First-principles data

bare anatase TiO2(101), surface Ti atom (bonded to 5 O, and to N of the adsorbate; 0.5 Å below the adsorbate-free surface's top heavy atom) beside the adsorbed product of the step Hf(NMe2)4 → Hf(NMe2)3* + NMe2*, coverage 0.86 per nm²; r2SCAN+rVV10 (remark: the product may have lower forms); smallest bond length d(Ti–O): 1.87 Å; largest bond length d(Ti–O): 2.14 Å; r(Ti_surf–N_ads): 1.95 Å
TiN(111) with a complete O monolayer at the would-be N positions and 1/3 ML of H bound to O, surface Ti atom (bonded to 3 O, and to 2 F and Cl of the adsorbate; 1.2 Å above the adsorbate-free surface's top heavy atom) beside reacted ClF3 (split into Cl (on Ti), 2 × F (on Ti) and HF (with H from the slab, with no bond to the surface)), coverage 1.08 × 10¹⁴ cm⁻²; r2SCAN+rVV10 (remark: an idealized termination; other products may be lower); smallest bond length d(Ti–O): 2.05 Å; largest bond length d(Ti–O): 2.38 Å; shortest Ti–F bond length to the adsorbate: 1.78 Å; maximum Ti–F bond distance to the adsorbate: 1.79 Å; r(Ti_surf–Cl_ads): 2.24 Å